Simulation summary

crystal, symmetry, case, method, remark, result
2H-aluminum nitride, -, "beryllium-for-aluminum substitution next to a germanium-for-aluminum substitution, charge -1, spin 1/2, about Cs symmetry, nucleus: Al with 4 N at 1.89 to 1.91 Å, 2.94 Å from the atom with the most spin, mean of 2 alike, the lower in isotropic coupling's size of 2 such", PBEsol on HSE06 geometries, this charge is never the stable one, quadrupole coupling eQVzz/h of ²⁷Al -2.39 MHz; net spin on the atom (in its Voronoi cell) 0.002 electrons
"amorphous-phase Al2O3 with a clean, unfunctionalized surface", -, "etch step *Al + *OH + HCl(g) → *Al-Cl + H2O(g) (HCl turning OH into H2O; once the site has reacted with 1 HCl), at a site with one Al that starts bonded to O at 1.78, O at 1.79, O at 1.86, O at 1.89 and O at 1.90 Å, 1.11 nm² cell", r2SCAN+rVV10, one patch of a glass that a learned potential made, "highest occupied level of the slab (after the step, with any gaseous product gone, relative to vacuum) -7.75 eV; lowest unoccupied level of the slab (after the step, with any gaseous product gone, relative to vacuum) -3.31 eV; change in the cell's outward dipole (after the step, with any gaseous product gone, from the surface before the step) -0.14 e Å"
alpha-quartz GeO2, P3121, "Mg on Ge's site, net spin 0 μB at charge 0 and 1 μB at charge -1, in a metastable form at charge -1", DD-r2SCAN, it has rearranged away from the named sites; such values missed their lab check, vertical photoionization energy (electron release from charge -1) 3.89 eV; vertical emission energy if radiative (hole capture at charge -1) 3.94 eV
amorphous ternary oxide containing indium and gallium in a mole ratio of 3 to 1, -, "H atom (neighbours In at 1.79 Å (which has 4 O), In at 1.88 Å (5 O); nearest O at 2.51 and 2.52 Å) at interstitial H (charge -1; as H on metal; nearest metals In at 1.8 Å, In at 1.9 Å, In at 3.0 Å, In at 3.1 Å and In at 3.1 Å)", HSE06 on r2SCAN geometries, "such values missed their lab check, which had only other elements; a learned potential made the glass; usually not the lowest form at this charge", quadrupole coupling C_Q of ²H 0.076 MHz; field-gradient asymmetry η 0.16
amorphous Si3N4 with one added Ag atom, -, "charge +1, Fermi level at mid-gap, mean over cells' lowest sites", HSE06 on r2SCAN geometries, not checked against measurements; a learned potential made the glass; the guest binds to a flaw of the glass in some cells, solution energy (against a free Ag atom) -1.00 eV
the reaction N2H4* → 2 NH2* on Ir(211) precovered with 1.6 hfac per nm², -, "1.82 nm² cell, hfac: hexafluoroacetylacetonate", RPBE//rev-vdW-DF2, the clean surface's cell may differ in width, "energy of the transition state less that on the clean surface, both relative to the gas -0.57 eV"
polar orthorhombic (Pca21) ZrO2 with Gd on 12.5% of the cation sites and compensating vacancies on 3.12% of the O sites, -, "clamped to the polar phase's (001) plane at +2% biaxial strain, in its own lowest orientation, one quasi-random Zr28Gd4O62 cell", HSE06 on r2SCAN+rVV10 geometries, not checked against measurements; a more distorted form of the stress-free polar phase is lower; 4f levels left out, highest filled level relative to the polar Pca21 film's (aligned at the anions) -0.02 eV; lowest empty level relative to the polar Pca21 film's (aligned at the anions) 0.04 eV
"OH-terminated α-cristobalite SiO2(101), 4.9 single SiOH/nm²", -, "reaction O-Sb(OEt)2* + Sb(SiMe3)3 → O-Sb(OEt)(Sb(SiMe3)2)* + SiMe3(OEt) (ligand swap with a co-reactant; following O-H* + Sb(OEt)3 → O-Sb(OEt)2* + EtOH; the grafted Sb is bonded to one O of the surface), 1.63 nm² cell", r2SCAN+rVV10, not checked against measurements; includes a rearrangement after desorption, "overall barrier (largest rise from any state to a later one, desorption included) 1.25 eV"
bare m-HfO2(001) surface, -, "surface Hf atom (bonded to 6 O, and to Cl of the adsorbate; 1.1 Å below the adsorbate-free surface's top heavy atom; one of 2 alike) beside intact adsorbed Si2Cl6, coverage 0.95 per nm²", r2SCAN ΔSCF on r2SCAN+rVV10 geometries, "its lab check passed, but had no case like this; the surface is metastable, as it has a lower form; at best metastable, as a reacted form is lower; less sure for a transition metal in a compound", core-level Hf 4f7/2 binding-energy shift (relative to the substrate's own line) 0.23 eV; initial-state part of the Hf 4f7/2 shift (relative to the substrate's own line) 0.14 eV; final-state (screening) part of the Hf 4f7/2 shift (relative to the substrate's own line) 0.09 eV
"amorphous multicomponent oxide with In, Ga and Zn cations in a mole ratio of 1:3:6", -, "O atom (bonded to 1 In, 1 Ga and 2 Zn; 2.90 Å from the defect) at an O vacancy holding one H (charge +1; as H on metal; the missing O was bonded to 1 Ga and 3 Zn; nearest metals Ga at 1.7 Å, Zn at 2.0 Å, Zn at 2.1 Å, Zn at 2.6 Å and Zn at 3.4 Å)", r²SCAN, such values missed their lab check; a learned potential made the glass, quadrupole coupling C_Q of ¹⁷O -3.03 MHz; field-gradient asymmetry η 0.37
gas-phase ion-pair formation e⁻ + WCl5(NEt2) → WCl4(NEt2)⁺ + Cl⁻ + e⁻, -, -, B2GP-PLYP-D3(BJ)//ωB97X-D3(BJ), not checked against measurements, thermochemical threshold energy at 0 K 6.32 eV
"initially bare Si(111), with adatoms and rest atoms (2×2), after adsorbing 1.3 Cl per nm²", -, 1.53 nm² cell, RPBE//r2SCAN+rVV10, r2SCAN+rVV10 missed its lab check on level shifts, shift of the vacuum level from the unmodified surface (against the potential deep in the slab) 0.18 eV
Ru at one Ti site 4.2 Å deep in the TiN(100) slab, -, -, BEEF-vdW on rescaled rev-vdW-DF2 geometries, the same calculation in rev-vdW-DF2 missed its lab check on pure metals, "substitution energy (Ru taken from solid Ru, Ti returned to solid Ti) 5.10 eV"
reaction Cu(cyclo[CH2CH2CHCHCH2CHCHCH])* → Cu* + cyclo[CH2CH2CHCHCH2CHCHCH]* on Al/Cu-terminated θ-CuAl2(101), -, -, rev-vdW-DF2, this method puts whole depositions too far uphill, reaction energy (each species adsorbed separately) 0.00 eV
amorphous In-Ga-Zn oxide (In:Ga:Zn = 2:3:1), -, "O atom (bonded to 4 In; 2.50 Å from the defect) at an O vacancy with one H 6.0 Å away (charge -1; as H on metal; the missing O was bonded to 1 In and 2 Ga; the metals nearest to the vacant site are In at 2.0 Å, Zn at 2.3 Å, Ga at 2.5 Å, Ga at 3.0 Å and In at 3.1 Å)", r²SCAN, "not checked against measurements; a learned potential made the glass; it may ionize in a larger cell; metals trap two of the electrons, and in HSE06 such forms are almost never as stable as charge +1; without the cell's charged background, about 0.2 eV higher per unit of positive charge; with the core hole its sign may differ", initial-state O 1s binding-energy shift (relative to its element's mean in the defect-free film) 0.32 eV; initial-state O 1s binding-energy shift (relative to the same atom without the defect) -0.05 eV
Zn_Si near the a-SiO2/a-InGaZnO4 interface, -, "1.0 Å into the amorphous SiO2 from interface 1, at a site bonded to 4 O", r²SCAN, one site in one model; shallow levels aren't counted; includes a wider rearrangement of the stack, stable charge with the Fermi level at the VBM of amorphous InGaZnO4 2 e; stable charge with the Fermi level at the CBM of amorphous InGaZnO4 -2 e
amorphous ternary oxide containing indium and zinc in a mole ratio of 1 to 5, -, "O atom (of a hydroxyl; neighbours Zn at 2.04 Å (which has 4 O), Zn at 2.13 Å (4 O), Zn at 2.17 Å (5 O); H at 0.975 Å; 0.97 Å from the defect) at interstitial H (charge +1; as a hydroxyl; nearest metals Zn at 2.4 Å, Zn at 2.4 Å, Zn at 2.5 Å, Zn at 2.8 Å and Zn at 2.8 Å)", HSE06 ΔSCF on r2SCAN geometries, "a learned potential made the glass; without the cell's charged background, about 0.2 eV higher per unit of positive charge", core-level O 1s binding-energy shift (relative to its element's mean in the defect-free film) 1.67 eV
CO2 adsorbed on Rh(211) with an O precoverage of 7.5 nm⁻², -, 1.07 nm² cell, rev-vdW-DF2, this method missed its lab check on clean surfaces; it binds differently on the clean surface, change in adsorption energy from the clean surface (positive if weaker) 0.40 eV
ligand substitution in aqueous medium ([Mo(OH)4(H2O)2] + C3H4O4 ⇄ [MoO(C3H2O4)(H2O)3] + 2 H2O), -, "ligand, in any protonation state: malonate", ωB97M-V/SMD//B3LYP-D4 with no outer waters, "not checked against measurements, and ωB97M-V/SMD's mean absolute error on binding constants is 9.3 log units", log10 of the equilibrium constant at 25 °C 11.5; standard Gibbs energy of reaction at 25 °C -65.4 kJ/mol
cubic yttrium(III) oxide, Ia-3, "germanium-for-yttrium substitution next to the oxygen self-interstitial, charge +1, on the Y site with 6 O at 2.25 to 2.33 Å, atom: O with 1 O at 1.48 Å, 1 Ge at 1.92 Å and 2 Y at 2.48 to 2.69 Å, part of the defect", PBEsol ΔSCF on r2SCAN geometries, such values missed their lab check, core-level O 1s binding-energy shift (relative to the perfect crystal) 3.27 eV
O interstitial defect near the SiO2–GaN(1-100) interface, -, "0.7 Å into the amorphous SiO2 from interface 1, bonded to 2 Ga + 1 Si at charge +2, bonded to 1 Ga + 1 Si at charge -2", HSE06, one site in one model; a metastable level; this method missed its lab check; includes rebonding, vertical level above valence band of GaN (charge -1 to 0) 0.38 eV; relaxation energy after the vertical transition (charge -1 to 0) 2.73 eV; mass-weighted displacement ΔQ between the charge states (0/-1) 7.0 amu^½ Å
"W(CO)6/Cu(100), clean surface", -, "coverage 0.99 per nm², reacted: split into WC5O5 (on Cu) and CO (on Cu), 1 W-C bond opened", rev-vdW-DF2, the same calculation in r2SCAN+rVV10 missed its lab check; other products may be lower, reactive adsorption energy from the gas (negative if exothermic) -1.82 eV
Ni(dmap)2 adsorbed on Ni/Si-terminated NiSi(111), -, dmap: 1-dimethylamino-2-propoxide, detailed balance with unit sticking on RPBE//rev-vdW-DF2, "the same calculation in rev-vdW-DF2 missed its lab check on binding energies; some starts fell apart, so it may be short-lived", log10 of the desorption rate constant in s⁻¹ (200 °C) -10.9; log10 of the desorption rate constant in s⁻¹ (300 °C) -6.0; log10 of the desorption rate constant in s⁻¹ (400 °C) -2.6
dissociation of SiH2I2* into SiH2I* and I* on the Si-terminated NbSi2(10-12) surface precovered with 13.7 Si atoms/nm², -, 1.53 nm² cell, r2SCAN+rVV10//rev-vdW-DF2, the same calculation in rev-vdW-DF2 missed its lab check on clean surfaces' barriers; the layer has a lower arrangement that the search missed; it binds differently on the clean surface, "energy of the transition state less that on the clean surface, both relative to the gas 1.23 eV"